First-principles data

According to HSE06, the (111) B1 Co6 Sn2 surface (Fm-3m) (slab thickness = 8.6 Å) has a maximum spin magnetic moment on a single atom of 1.944 μ_B. At the PBEsol+SOC level, a sheet of MnGeCl4 (C2/m) (1 layer) shows a maximum spin magnetic moment on a single atom of 4.426 μ_B and a magnitude of the largest atomic orbital magnetic moment of 0.003 μ_B.